Calculated properties

ScMoGe [Pnma] | r2SCAN meta-GGA | calculated E_gap 0.00 eV
Al3BN4 [I-42m, tetragonal] | DD-r2SCANH | calculated E_gap 5.19 eV
Ga2HgP4Sn [I-4, tetragonal] | r2SCAN+rVV10 | calculated E_gap 0.89 eV
FSbSrZn [P4/nmm, tetragonal] | HSE06 hybrid DFT | calculated E_gap 0.56 eV
Be3WN4 [P63mc] | G0W0 with spin-orbit coupling | calculated E_gap 4.58 eV
HfMg2Se8Sn2 [C2/m, monoclinic] | HSE06 hybrid DFT | calculated E_gap 0.67 eV
Br2Cl2Cs2Mg [I4/mmm, tetragonal] | r2SCAN meta-GGA | calculated E_gap 4.76 eV
ordered Ba0.2Sr0.8Te [C2/m, monoclinic] | TASK | calculated E_gap 3.08 eV
PdTeO3 [P21/m] | optB88-vdW | calculated E_gap 0.62 eV
Bi10Cu12GdS36ScSr12 [Pm, monoclinic] | HSE06 hybrid DFT | calculated E_gap 2.36 eV
Al3CaO7Sc [P-1, triclinic] | HSEsol | calculated E_gap 6.24 eV
S5TeW3 [Cm, monoclinic] | r2SCAN+rVV10 | calculated E_gap 0.65 eV
Hf3S4Se2 [C2/m, monoclinic] | HSE06 hybrid DFT | calculated E_gap 1.74 eV
ordered Hg0.3125Cd0.6875P2 [P1, triclinic] | HSE06 hybrid DFT | calculated E_gap 1.11 eV
LaO8TlW2 [I-4, tetragonal] | HSE06 hybrid DFT | calculated E_gap 3.63 eV
O5Si2Sn [Pnna, orthorhombic] | HSE06 hybrid DFT | calculated E_gap 4.60 eV
Y8Al15TcN24 [P1] | r2SCANh | calculated E_gap 1.52 eV
HgO4Si2 [P3m1, trigonal] | HSE06 hybrid DFT | calculated E_gap 2.93 eV
Cu3La3Sb4 [I-43d, cubic] | HSE06 with spin-orbit coupling | calculated E_gap 0.40 eV
O47PdSb32 [P1, triclinic] | r2SCANh | calculated E_gap 2.38 eV
CaPbS2 [P4/mmm, tetragonal] | G0W0 with spin-orbit coupling | calculated E_gap 0.58 eV
Ca23O48PaW7Y [P-1, triclinic] | r2SCANh | calculated E_gap 3.93 eV
Au6Mg2Pd17Ti3 [P4/mmm, tetragonal] | r2SCAN meta-GGA | calculated E_gap 0.00 eV
Ag14In6Ga7RhO28 [P-3] | r2SCANh | calculated E_gap 1.55 eV
MoPt2S16W3Zn2 [Cmm2, orthorhombic] | G0W0 with spin-orbit coupling | calculated E_gap 2.13 eV
Hf2TaO5N [P21/c] | HSE06 hybrid DFT | calculated E_gap 4.48 eV
Ag2Hg2S5Si [C2, monoclinic] | an optimally tuned hybrid with spin-orbit coupling | calculated E_gap 1.67 eV
K2MoNb2O6 [Amm2, orthorhombic] | r2SCAN meta-GGA | calculated E_gap 1.34 eV
Li31MnO8SCl15 [P4mm] | HSE06 hybrid DFT | calculated E_gap 4.50 eV
Fe2HgO4 [Fd-3m, cubic] | r2SCAN+U | calculated E_gap 1.41 eV
Os4GeSi7 [Cc] | HSE06 hybrid DFT | calculated E_gap 1.11 eV
Ba4CsNaO20Ta6 [P4mm, tetragonal] | HSE06 hybrid DFT | calculated E_gap 3.26 eV